Simulation summary

GaAl2N3 in Cm, Cm order with 39% unlike pairs by r2SCAN meta-GGA → total energy with respect to the Cm configuration with 50% unlike-atom pairs 1.406 meV per atom
GaAlN2 in Cm, Cm order with 44% unlike pairs by SevenNet-l3i5 (machine-learned potential) → total energy with respect to the Cm configuration with 50% unlike-atom pairs 1.550 meV per atom
MgCdZnO3 in P1, P1 order with 69% unlike pairs by SCAN (remark: doubtful: it includes the strain energy of another functional's geometry) → total energy with respect to the Cm configuration with 50% unlike-atom pairs -21.23 meV per atom
W4S5Se3 in Cm, Cm order with 35% unlike pairs by GGA-PBE (remark: doubtful: it includes the strain energy of another functional's geometry) → total energy with respect to the Cm configuration with 50% unlike-atom pairs 6.903 meV per atom